Calculated properties

Formula; Case; Theory; Remark; Result
Mn at the Mo(110)/α-Al2O3(0001) coincidence interface with Al-terminated α-Al2O3; 1 solute per 0.77 nm², 11:4 surface unit cell match, twist angle 7.1°, Al2O3 strain 2.4% and -3.9%; RPBE; "not checked against measurements; an idealized interface, with no sites tried inside the Al2O3; the cell's two interfaces act on each other across the thin layer"; E_seg at the most favorable segregation site, relative to a substitutional site in bulk Mo (negative if bound) -0.52 eV
Ag-decorated bcc Mo Σ3(110) twist GB; replacing Mo at the most open boundary site, coverage of one solute atom per 0.84 nm²; r2SCAN; this method missed its lab check; E_seg relative to a substitutional site in bulk Mo (negative if bound) -0.18 eV
S at the coincidence interface of Mo(110) with Ti-terminated TiN(111); one solute atom per 0.98 nm², matched at 14:13 surface cells, rotated by 0.8°, TiN strained by 0.2% and -2.7%; PBEsol; "not checked against measurements; an idealized interface, with no sites tried inside the TiN"; E_seg at the most favorable segregation site, relative to a substitutional site in bulk Mo (negative if bound) -1.18 eV
W at the Mo(110)/Ru(0001) coincidence interface; Γ = 1/1.05 atoms/nm², 15:16 interface supercell, twisted by 24.7°, Ru lattice strained 3% and 0.9%; r2SCAN; "not checked against measurements; an idealized interface, with no sites tried inside the Ru"; E_seg at the most favorable segregation site, relative to a substitutional site in bulk Mo (negative if bound) 0.01 eV
Ta segregated to the coincidence interface between Mo(110) and N-terminated wurtzite AlN(000-1); 1 solute per 0.84 nm², 6:5 surface unit cell match, twist angle 19.5°, AlN strain 1.4% and -0.6%; r2SCAN; "not checked against measurements; an idealized interface, with no sites tried inside the AlN"; E_seg at the most favorable segregation site, relative to a substitutional site in bulk Mo (negative if bound) -0.20 eV
tungsten at the coincidence-lattice interface between Mo(110) and the Si-terminated (111) face of cubic 3C-SiC; 1 solute per 0.84 nm², 6:5 surface unit cell match, twist angle 19.5°, SiC strain 2.3% and 0.2%; PBEsol; "not checked against measurements; an idealized interface, with no sites tried inside the SiC"; E_seg at the most favorable segregation site, relative to a substitutional site in bulk Mo (negative if bound) 0.00 eV
F at the coincidence interface of Mo(110) with O-terminated α-quartz SiO2(0001); one solute atom per 1.19 nm², matched at 17:6 surface cells, rotated by 4.7°, SiO2 strained by -0.9% and -4.3%; RPBE; "not checked against measurements; an idealized interface, with no sites tried inside the SiO2; the partner has distorted"; E_seg at the most favorable segregation site, relative to a substitutional site in bulk Mo (negative if bound) -4.26 eV